Calculated properties

Sr2Pd2Bi3 (C2/m); r²SCAN; density of states within about 0.2 eV of the Fermi level: 0.474 states/eV per atom
SrTaIr2Al (I-4m2); PBEsol; density of states within about 0.2 eV of the Fermi level: 0.775 states/eV per atom; shear modulus (Hill average): 40.05 GPa; Young's modulus (Hill average): 109.6 GPa; elastic constant C11: 177.1 GPa; elastic constant C12: 116.0 GPa; elastic constant C13: 116.1 GPa
rhombohedral Sn₆CuCo (R3̄); HSE06; density of states within about 0.2 eV of the Fermi level: 0.442 states/eV per atom
LaIrRhSb2 (P4/nmm), (100) surface, 9.1 Å film; vdW-DF-cx; density of states within about 0.2 eV of the Fermi level: 0.619 states/eV per atom